Within HSE06, N on O's site in HfSiO4 (I41/amd) (net spin 1 μB at charge +2 and 0 μB at charge +1, in a metastable form at charge +1) (remark: one charge is never the lowest (negative U); the same atoms are lower as another defect; such values missed their lab check) is found to have a PL FWHM (0 K, electron capture, initial charge +2) of 0.63 eV. Within r2SCAN, an ordered alloy formed by replacing 1 out of every 16 Ge atoms with Sn in germanium (Fd3̄m, No. 227) (neutral Ge15Sn cell of symmetry F-43m) (remark: good to about 1 Å³) is found to have a ΔV per Sn atom vs. the undoped host of 11.6 Å^3. A nearest-neighbor Hf_La–Hᵢ pair in A-lanthanum(III) oxide (charge -1, spin 1/2, about Cs symmetry, nucleus: La with 7 O at 2.36 to 2.84 Å, 3.86 Å from the atom with the most spin) was studied in HSE06 (remark: hardly checked against measurements for such a metal; a lower, rearranged state exists; the cell is far too small for this state; the orbital term is left out, and may be large; the isotropic part lacks core polarization), where its smallest-magnitude principal value of the HFC tensor A(¹³⁹La) equals 0.73 MHz, its middle eigenvalue of the ¹³⁹La hyperfine interaction tensor (ordered by absolute value) equals -12.1 MHz and its ¹³⁹La A-tensor principal component (largest in magnitude) equals -13.6 MHz. C on Si's site next to Hf on Si's site in beta-Si3N4 (P63/m) (charge +1, spin 1/2, about C1 symmetry, nucleus: N with 3 Si at 1.74 to 1.75 Å, 2.89 Å from the atom with the most spin) was studied in HSE06, where its a_iso(¹⁴N) equals 4.26 MHz, its ¹⁴N anisotropic hyperfine constant b (A∥ = a + 2b) equals 2.74 MHz, its ¹⁴N nuclear quadrupole coupling constant equals -1.96 MHz, its EFG asymmetry parameter η equals 0.21, its spin density integrated over the atom's Voronoi cell equals 0.046 electrons and its s-projected spin magnetization within the atom's PAW sphere equals 0.002 electrons. the reaction SiCl* + H* → HCl* + Si* on Ni-terminated δ-Ni2Si(100) (axes b < a < c) precovered with 15.3 Si per nm² (1.05 nm² cell) was studied in harmonic transition-state theory on RPBE//rev-vdW-DF2 (remark: the surface itself rearranges; the barrier may be too high, as the path starts above the reactants' lowest state), where its log10 of the forward reaction rate per site in s⁻¹ at unit coverages and 200 °C equals -3.8, its log10 of the forward reaction rate per site in s⁻¹ at unit coverages and 300 °C equals -0.8 and its log10 of the forward reaction rate per site in s⁻¹ at unit coverages and 400 °C equals 1.3. A nearest-neighbor Cd_Ga–F_N pair in alpha-gallium(III) nitride (charge +1, atom: N with 3 Ga at 1.89 to 1.92 Å and 1 Cd at 2.13 Å, 2.1 Å from the defect) was studied in r2SCAN ΔSCF (remark: such values missed their lab check), where its N 1s core-level binding energy shift from the defect-free crystal equals -0.20 eV, its initial-state term of ΔEB(N 1s) (defective minus perfect crystal) equals -0.15 eV and its ΔEB(N 1s) due to final-state effects (vs. the pristine host) equals -0.05 eV. Within rev-vdW-DF2, the reaction SiH3Cl* → SiH3* + Cl* on Si-terminated NbSi2(10-12) precovered with 3.9 N(CH3)2 per nm² (1.53 nm² cell) (remark: this method missed its lab check on clean surfaces' barriers; the layer rearranges into a higher form than its reference, and a lower one may exist; any barrier to entering the layer is left out; only an estimate, as no saddle converged) is found to have an ETS relative to the gas-phase reactant of -0.11 eV. Within G0W0@r2SCAN + r2SCAN relaxation energies, C on Al's site in Ga7AlAs8 (F-43m) (an ordered alloy) (remark: spin-orbit coupling matters here, and is left out; a charge may not be stable; not converged with the cell's size; not checked against measurements) is found to have a (+/0) level relative to the valence band maximum of 1.20 eV and a (0/-) level relative to the valence band maximum of 1.31 eV. Within rev-vdW-DF2 on r2SCAN+rVV10 geometries, the reaction As-As + HCl → As-Cl + H-As of one molecule with one As-As bond in a-As₂Se₃ (at one 2.55 Å bond picked for a low transition state, with the attacked As bonded to 2 Se and 1 As, and the leaving As to 1 Se and 2 As at angles of 85° and 101° to the bond) (remark: not checked against measurements; a learned potential made the glass) is found to have an encounter complex energy relative to the infinitely separated molecule and glass of -0.49 eV. Within transition-state theory on r2SCAN+rVV10 with PBEsol's prefactor, a single Ir adatom at a B step (with a triangular microfacet) of Hf(0001) (remark: this method missed its lab check on barriers; the adatom is metastable, as it's lower once it enters or rearranges the surface; the slab's magnetism may be an artefact) is found to have an adatom jump rate per path on the terrace at 25 °C of 6.2e+07 s⁻¹, an adatom jump rate per path on the terrace at 100 °C of 5.3e+08 s⁻¹, an adatom jump rate per path on the terrace at 250 °C of 6e+09 s⁻¹ and an adatom jump rate per path on the terrace at 400 °C of 2.3e+10 s⁻¹. Within r2SCAN+rVV10, the previously adsorbate-free (110) face of rutile-structure GeO₂ loaded with 3.7 HF per square nanometer (1.07 nm² cell) (remark: from a provisional projection; sensitive to the slab's thickness) is found to have a mean H-O ICOHP for added hydrogen bonded to 1 O of -9.09 eV and an average H–O ICOBI of added H atoms coordinated to 1 O of 0.74. Within LAK on r2SCAN geometries, P63mc AlN containing 1.3×10²¹ cm⁻³ of Y_Al substitutional defects (2.78% of Al sites) (periodic array of neutral dopants, at the undoped r2SCAN lattice, no spin-orbit coupling) (remark: the same calculation in HSE06 missed its lab check; other states lie between the host-like edges) is found to have a theoretical doping-induced band gap change between the host-like band edges of -0.005 eV. Within PBEsol, (Be_Mg)_6 in wurtzite MgO, 16-f.u. cell (one quasi-random cell, stress-free) (remark: not checked against measurements; the rock-salt cell is probably only metastable; the rock-salt cell is far from its ideal form; the wurtzite cell's phonons weren't tested) is found to have an energy relative to the rock-salt phase of -57.2 meV per formula unit. the decomposition of SiHCl₃* to SiCl₃* + H* over silicon-terminated TaSi₂(101̄2) with preadsorbed chlorine (7.9 atoms/nm²) (1.53 nm² cell) was studied in harmonic transition-state theory on rev-vdW-DF2 (remark: this method missed its lab check on clean surfaces' barriers; the surface itself rearranges; counts from the reactant's rearranged layer; the top may be too high, as its layer is in a higher form than the reactant's; may include a further rebuilding of the surface; may be too fast, as any rise to the separated fragments isn't counted), where its decadic logarithm of the reactive sticking coefficient at 300 °C in the absence of blocking by the layer equals -14.2. Within PBEsol, a single NbOI₂-type layer of NbOFCl placed with F at the top and Cl at the bottom (relaxed from a polar start) (remark: the same calculation in r2SCAN+rVV10 missed its lab check; another form is lower than the polar one) is found to have a chain-axis polar displacement of the metal ions of 0.087 Å. A Zn atom (bonded to 3 O; to 4 O without the defect; 2.27 Å from the defect) at an O vacancy (charge +2; the missing O was bonded to 4 Zn; nearest metals Zn at 2.3 Å, Zn at 2.5 Å, Zn at 2.7 Å, Zn at 2.7 Å and Ga at 3.3 Å) in amorphous Ga-Zn oxide (Ga:Zn = 1:1) was studied in HSE06 on r2SCAN geometries (remark: such values missed their lab check; a learned potential made the glass), where its ⁶⁷Zn NMR quadrupolar coupling parameter C_Q equals 51.4 MHz. A nearest-neighbor Hf_Al–Nᵢ pair in wurtzite aluminium nitride (charge 0) was studied in r2SCAN (remark: such values missed their lab check, which had only other elements), where its Al 2p XPS binding energy shift from the pristine host (initial-state approximation, one atom 2.4 Å away from the defect center) equals -0.14 eV, its Al 2p XPS binding energy shift from the pristine host (initial-state approximation, one atom 2.5 Å away from the defect center) equals -0.45 eV, its Al 2p XPS binding energy shift from the pristine host (initial-state approximation, one atom 2.9 Å away from the defect center) equals -0.01 eV, its Al 2p XPS binding energy shift from the pristine host (initial-state approximation, one atom 3.0 Å away from the defect center) equals -0.44 eV, its Al 2p XPS binding energy shift from the pristine host (initial-state approximation, one atom 3.6 Å away from the defect center) equals 0.02 eV and its Al 2p XPS binding energy shift from the pristine host (initial-state approximation, one atom 3.8 Å away from the defect center) equals 0.16 eV. the reaction Ru(Me-amd)2(CO)2* → Ru(Me-amd)2(CO)* + CO* on Ru(0001) precovered with 5.7 CO per nm² (1.59 nm² cell, Me-amd: N,N'-dimethylacetamidinate) was studied in RPBE//rev-vdW-DF2 (remark: the reactant is unbound in this method, so this means little), where its Ea from the adsorbed reactant equals 0.37 eV. A nearest-neighbor P_Si–Va_O pair in zirconium orthosilicate (I4₁/amd, No. 141) (charge 0, spin 1/2, about Cs symmetry, nucleus: O with 1 P at 1.63 Å and 2 Zr at 2.16 to 2.25 Å, 4.31 Å from the atom with the most spin, mean of 2 alike) was studied in HSE06, where its PAW-sphere p spin population of the atom equals 0.014 electrons. Within rev-vdW-DF2//r2SCAN+rVV10, the reaction TiCl4 → TiCl3* + Cl* (dissociative adsorption) on bare beta-Ga₂O₃(010) (1.37 nm² cell) (remark: not checked against measurements) is found to have an energy of the product at the best site found, relative to the separated reactants of -3.88 eV. Within collision-limit rate theory on PW6B95-D3(BJ)//ωB97X-D3(BJ), the gas-phase protolysis ScCp2Cl + N2H4 → Sc(NH2NH)Cp2 + HCl (remark: the same calculation in ωB97M-V missed its lab check on rates; no saddle was found, and the real rate may be far lower) is found to have a log10 k∞ at 100 °C (upper limit, k∞ in cm³ molecule⁻¹ s⁻¹) of -23.0, a log10 k∞ at 200 °C (upper limit, k∞ in cm³ molecule⁻¹ s⁻¹) of -20.4, a log10 k∞ at 300 °C (upper limit, k∞ in cm³ molecule⁻¹ s⁻¹) of -18.6 and a log10 k∞ at 400 °C (upper limit, k∞ in cm³ molecule⁻¹ s⁻¹) of -17.4. Within HSE06, interstitial O at the interface between SiO₂ and Si₀.₅Ge₀.₅(001) strained to the Si lattice (3.7 Å into the amorphous SiO2 from interface 2, bonded to 1 O + 1 Si at charge 0, bonded to 2 Si at charge -2) (remark: one site in one model; one charge is only metastable; not converged with the cell's size; its depth differs with its charge; this method missed its lab check; includes rebonding) is found to have a mass-weighted displacement ΔQ between charge states 0 and -2 of 16.2 amu^½ Å. SiMe3(OMe) adsorbed on Si(111), with one H on each top Si atom (coverage 0.87 per nm², intact) was studied in r2SCAN+rVV10, where its closest nonbonded H···H contact between adsorbate and surface equals 2.33 Å and its largest Si-C bond length change, adsorbed minus free molecule equals 0.010 Å. the elementary step CH₃CHO* + * → CH₃CO* + H* on Pt(111) was studied in harmonic transition-state theory on optB88-vdW//rev-vdW-DF2 (remark: the same calculation in rev-vdW-DF2 missed its lab check on barriers), where its log10 of the forward rate coefficient in s⁻¹ at 200 °C equals 12.1, its log10 of the forward rate coefficient in s⁻¹ at 300 °C equals 12.2, its log10 of the forward rate coefficient in s⁻¹ at 400 °C equals 12.3, its lg(k_rev/s⁻¹) at 300 °C, site-normalised, unit coverages equals 3.0 and its log10 of the probability of reaction per surface impingement from the gas at 300 °C equals -1.3. Within r2SCAN on r2SCAN+rVV10 geometries, one Ne atom in a-GeS₂ (remark: not checked against measurements; a learned potential made the glass; in some cells the top is approximate, as no saddle converged, or a lower site may be missing, or the barrier is only a lower bound for its path) is found to have a median diffusion barrier over 5 cells (highest point on the lowest-barrier path through the glass, relative to the lowest-energy site) of 0.31 eV. A free-standing 1.13 nm thick (11-20) film of MoP (P-6m2) (7 atomic layers, with 5.6 Cl atoms/nm² adsorbed in an ordered layer on the top face, 300 K, current along [0001]) was studied in RPBE on rescaled r2SCAN geometries (remark: not checked against measurements; functionals differ widely on its moments; the adsorbed atoms are so close that they probably repel and overlap; for the clean film: very sensitive to the Fermi level), where its ballistic conductance relative to the clean film along the same crystal direction equals 1.18. Ga on Si's site next to interstitial K in alpha-quartz SiO2 (P3221) (in its lowest form at each charge) was studied in DD-r2SCAN (remark: depends on the cell's size; not checked against measurements), where its relaxation volume in charge state +1 with the Fermi level at the valence band maximum equals 43.3 Å^3 and its relaxation volume ΔV_rel of the +1 charge state, Fermi energy at the conduction band edge equals 64.0 Å^3. Within LAK ΔSCF on r2SCAN geometries, a metal with a share of the trapped electrons at interstitial H (charge -1; with two electrons trapped on metals) in amorphous In-Ga-Zn oxide (In:Ga:Zn = 4:2:3) (remark: not checked against measurements; a learned potential made the glass; without the cell's charged background, about 0.2 eV higher per unit of positive charge; most sites may ionize in a larger cell; some sites include a lasting rearrangement of the glass; most sites are probably less stable than at charge +1) is found to have a ΔEB(In 3d) relative to the In average in the defect-free film (mean of 30 sites where the atom is In) of -0.50 eV, a lowest In 3d chemical shift from the mean indium binding energy in the defect-free film (30 sites where the atom is indium) of -1.06 eV, an In 3d binding energy minus its mean over In atoms in the defect-free film, highest of 30 sites where the atom in question is In of 0.10 eV, an average In 3d binding energy shift of the 9 In atoms coordinated by 3 O, with respect to the In average in the defect-free film of -0.48 eV and an average In 3d binding energy shift of the 16 In atoms coordinated by 4 O, with respect to the In average in the defect-free film of -0.51 eV. An O atom (bonded to 1 In, 1 Ga and 1 Zn; 2.89 Å from the defect) at an O vacancy holding one H (charge -1; as H on metal; the missing O was bonded to 1 In, 2 Ga and 1 Zn; nearest metals Ga at 1.8 Å, Ga at 2.2 Å, In at 2.5 Å, Ga at 3.0 Å and Zn at 3.2 Å) in a-InGaZnO (In:Ga:Zn = 3:2:1) was studied in r2SCAN (remark: such values missed their lab check; a learned potential made the glass; it may ionize in a larger cell; metals trap two of the electrons, and in HSE06 such forms are almost never as stable as charge +1; includes a lasting rearrangement of the glass), where its ¹⁷O C_Q equals 4.93 MHz and its EFG asymmetry parameter η equals 0.46. A C atom (bonded to 2 F and C) of intact adsorbed hexafluorobutadiene on clean (1̄11)-oriented monoclinic ZrO₂ surface (coverage 0.75 per nm²) was studied in r2SCAN ΔSCF on r2SCAN+rVV10 geometries (remark: not checked against measurements; at best metastable, as a reacted form is lower), where its ΔEB(C 1s) relative to C coordinated by 2 F and one C in C₄F₆ gas equals -1.48 eV, its initial-state contribution to the C 1s core-level shift relative to C bonded to 2 F and C in gas-phase C₄F₆ equals -0.15 eV and its ΔBE_final-state(C 1s) vs. C bonded to 2 F and C in C₄F₆(g) equals -1.33 eV. Within DD-PBE0 + transition-state theory with r2SCAN prefactors, hydrogen interstitial (H_i) in a-In-Ga-Sn-O with In:Ga:Sn = 4:1:1 (remark: a learned potential made the glass; the activation energy is too high, to judge by measurements on In-Ga-Zn oxides) is found to have a standard deviation over samples of the activation energy of the defect's diffusivity at charge +1, 100 to 400 °C of 0.16 eV. Within PBEsol on HSE06 geometries, a nearest-neighbor Si_Hf–Va_O pair in polar orthorhombic hafnium dioxide (Pca2₁, No. 29) (charge -3, spin 1/2, on the O site with 3 Hf at a mean 2.10 Å, about C1 symmetry, nucleus: Hf with 6 O at 2.03 to 2.23 Å, 3.14 Å from the atom with the most spin) (remark: hardly checked against measurements for such a metal; the electron may be partly the host's own; the orbital term is left out, and may be large; the isotropic part lacks core polarization) is found to have a Hf-177 isotropic HFCC of 175 MHz and a ¹⁷⁷Hf anisotropic hyperfine parameter b (A∥ = a + 2b) of 9.71 MHz.